Within r2SCAN+rVV10, a (221)-oriented surface of Mg3In2Sn3As8 (space group P-42m, no. 111) (remark: may be polar) is found to have a γ_surf of 0.74 J m⁻².
Within r2SCAN, a (10-11)-oriented surface of Mn2Fe7Si3 (space group P-3m1, no. 164) is found to have a γ_surf of 2.23 J m⁻².
Within r2SCAN, a (111)-oriented surface of Ta3Re3N (space group Fd-3m, no. 227) is found to have a γ_surf of 2.71 J m⁻².
A (102)-oriented surface of Ag2MgGeTe4 (space group I-42m, no. 121) was studied in r2SCAN+rVV10, where its γ_surf equals 0.41 J m⁻².
Within r2SCAN, a (101)-oriented surface of LiZnAlS3 (space group P21, no. 4) is found to have a γ_surf of 0.39 J m⁻².
Within r2SCAN, a (331)-oriented surface of La2Po2O7 (space group Fd-3m, no. 227) is found to have a γ_surf of 0.65 J m⁻².
Within r2SCAN, the (11-1) surface of PtGe2O6 (space group P21/c) is found to have a γ_surf of 1.29 J m⁻².
Within r2SCAN+rVV10, a (121)-oriented surface of La32NTe23 (space group I-4, no. 82) is found to have a γ_surf of 0.90 J m⁻².
A (10-10)-oriented surface of ErPt2Al3 (space group P6/mmm, no. 191) (another cut of the same face) was studied in r2SCAN, where its γ_surf equals 1.67 J m⁻².
Within r2SCAN, the (010) surface of NaPaO3 (space group Pnma) is found to have a γ_surf of 1.06 J m⁻².
Within LDA, a (110)-oriented surface of TaW2Co2NiB3 (space group P21/c, no. 14) (non-spin-polarized) is found to have a γ_surf of 4.02 J m⁻².
A (10-11)-oriented surface of TlInTeO6 (space group P321, no. 150) was studied in r2SCAN+rVV10 (remark: may be polar), where its γ_surf equals 1.31 J m⁻².
Within r2SCAN+rVV10, a (110)-oriented surface of PbP2N4 (space group Pna21, no. 33) is found to have a γ_surf of 1.18 J m⁻².
Within r2SCAN, a (010)-oriented surface of Sr2HfTiO6 (space group P21/c, no. 14) is found to have a γ_surf of 1.31 J m⁻².
Within r2SCAN, a (001)-oriented surface of Ag15HgCd8Ge7BSe32 (space group P1, no. 1) is found to have a γ_surf of 0.25 J m⁻².
The (211) surface of LiSn4S8 (space group F-43m) was studied in r2SCAN, where its γ_surf equals 0.23 J m⁻².
Within r2SCAN, a (114)-oriented surface of Cd3GeAs2S2 (space group P-4m2, no. 115) is found to have a γ_surf of 0.44 J m⁻².
A (001)-oriented surface of CuAl (space group Pmma, no. 51) was studied in r2SCAN, where its γ_surf equals 0.85 J m⁻².
A (210)-oriented surface of V3Co4Be7Si (space group Fm-3m, no. 225) was studied in r2SCAN, where its γ_surf equals 2.83 J m⁻².
Within r2SCAN+U, a (112)-oriented surface of NiCrO4 (space group Cmcm, no. 63) is found to have a γ_surf of 0.62 J m⁻².
Within r2SCAN+rVV10, a (0001)-oriented surface of Cs4Cu21Au15 (space group P-3m1, no. 164) is found to have a γ_surf of 0.09 J m⁻².
Within r2SCAN+D4, the (0001) surface of CH (space group P-3m1) is found to have a γ_surf of 0.10 J m⁻².
Within r2SCAN, a (11-1)-oriented surface of FeTaO4 (space group P2/c, no. 13) is found to have a γ_surf of 1.02 J m⁻².
A (331)-oriented surface of LaMgCo4 (space group F-43m, no. 216) was studied in r2SCAN, where its γ_surf equals 1.17 J m⁻².